{"formula": "MnPd₅", "sg": "Amm2", "xc": "PET-OMat-S (machine-learned potential)", "shear modulus (Hill average) [GPa]": 42.97, "Young's modulus (Hill average) [GPa]": 116.7, "Poisson's ratio (Hill average)": 0.358, "longitudinal speed of sound in a polycrystal [km/s]": 4.269, "transverse speed of sound in a polycrystal [km/s]": 2.006, "elastic Debye temperature [K]": 271.3}
{"formula": "SrCo3B", "sg": "Imma", "xc": "MACE-MPA-0 (machine-learned potential)", "shear modulus (Hill average) [GPa]": 38.44, "Young's modulus (Hill average) [GPa]": 101.3, "Poisson's ratio (Hill average)": 0.318, "longitudinal speed of sound in a polycrystal [km/s]": 4.866, "transverse speed of sound in a polycrystal [km/s]": 2.512, "elastic Debye temperature [K]": 339.5}
{"formula": "SrTe₃", "sg": "P4̄2₁m", "xc": "SevenNet-0 (machine-learned potential)", "remark": "doubtful", "shear modulus (Hill average) [GPa]": 11.11, "Young's modulus (Hill average) [GPa]": 29.57, "elastic constant C11 [GPa]": 38.58, "elastic constant C12 [GPa]": 25.10, "elastic constant C13 [GPa]": 21.88, "elastic constant C33 [GPa]": 47.64}
{"formula": "MnCN₂", "sg": "P6₃/mmc", "xc": "SevenNet-l3i5 (machine-learned potential)", "remark": "not the ground state", "shear modulus (Hill average) [GPa]": 15.56, "Young's modulus (Hill average) [GPa]": 43.16, "elastic constant C11 [GPa]": 68.20, "elastic constant C12 [GPa]": 25.38, "elastic constant C13 [GPa]": 60.58, "elastic constant C33 [GPa]": 303.3}